compound	space group	functional	minimum first-shell coordination distance d_min of Sr [Å]	maximum distance from Sr to its first-shell neighbors [Å]
Sr4HfPbO8	No. 10	r2SCAN	2.493	2.929
SrAl4O7	No. 15	r2SCAN	2.525	2.807
SrLi2GeS2Se2	C2	r2SCAN	3.142	3.335
SrH2PbO2BrCl	No. 8	r2SCAN	2.486	2.560
BaSrScNbO6	No. 8	r2SCAN	2.637	3.145
Sr2Sc2O5	No. 12	r2SCAN	2.473	2.889